Simulation summary

α-cristobalite SiO2(101) slab with single (Q3) silanols at a coverage of 4.9 nm⁻², O atom (in a molecule with no bond to the surface; bonded to H and C; accepting 2 H bonds from O, donating an H bond to O) of intact adsorbed MeOH, surface coverage 0.61 nm⁻² by r²SCAN+rVV10 => d_O-H 0.98 angstrom, d_O-C 1.43 angstrom, shortest H···acceptor distance among hydrogen bonds accepted from O 1.75 angstrom, H···A contact length of the donated hydrogen bond (A = O) 1.81 angstrom, height along the surface normal, measured from the adsorbate-free slab's topmost heavy atom 1.0 angstrom